First-principles data

compound; space group; system; method; remark; result
Al₃Ni₂; P-3m1; Cr diffusing by the vacancy mechanism, on Ni's site, paired with a vacancy of Ni; PBEsol on r2SCAN geometries; not checked against measurements; impurity–vacancy binding energy (positive if attractive) 0.49 eV
α-cristobalite SiO₂(101) surface with 4.9 single silanol groups/nm²; -; reaction O-H* + SnCl4 → O-SnCl3* + HCl (first ligand exchange), 1.63 nm² cell; transition-state theory on HSE06-D3(BJ)//r2SCAN+rVV10; "r2SCAN+rVV10 missed its lab check on barriers; the products lie above the transition state"; "log10 surface reaction rate constant (s⁻¹, from the adsorbed state, 300 °C) 5.0; log10 surface reaction rate constant (s⁻¹, from the adsorbed state, 400 °C) 6.0"
amorphous SiO_x (x = 1.75) in a supercell of composition Si₄₀O₇₀; -; reaction Si-Si + H2 → Si-H + H-Si of one molecule with one Si-Si bond, at one 2.35 Å bond picked as typical, with the attacked Si bonded to 3 O and 1 Si, and the leaving Si to 3 O and 1 Si at angles of 105°, 112° and 116° to the bond; r2SCAN+rVV10; the glass is a bond-switching model; "zero-point shift in the energy of the molecular precursor state at the bond (free gas and empty glass as reference) 0.05 eV; zero-point energy correction to the reaction energy (relative to the free gas and the empty glass) 0.24 eV"
bare InP(110); -; "surface In atom (bonded to 3 P, and to N of the adsorbate; 0.1 Å below the adsorbate-free surface's top heavy atom) beside the adsorbed product of the step Ti(NMe2)4 → Ti(NMe2)3* + NMe2*, coverage 0.68 per nm²"; r2SCAN ΔSCF on r2SCAN+rVV10 geometries; "its lab check passed, but had no case like this; the product may have lower forms"; "indium 3d5/2 core-electron binding energy shift (ΔCEBE) from the same level in the substrate -0.29 eV; initial-state term of ΔE_B(In 3d5/2) relative to the substrate line -0.54 eV; final-state term of ΔE_B(In 3d5/2) relative to the substrate peak 0.25 eV"